## CsCl-type IrAl, (110) facet, film thickness 16.9 Å
GGA-PBEsol results
surface energy: 2.0 J/m²

## IrCoGeSi (space group No. 4), (100) facet, film thickness 9.4 Å
MACE-MPA-0 (machine-learned potential) results
surface energy: 1.3 J/m²

## HfOS (space group No. 198), (001) facet, film thickness 8.4 Å
LDA results
remark: doubtful: it includes the strain energy of another functional's geometry
surface energy: 1.8 J/m²

## ThNi (space group No. 62), (100) facet, film thickness 6.9 Å
GGA-PBEsol results
surface energy: 1.6 J/m²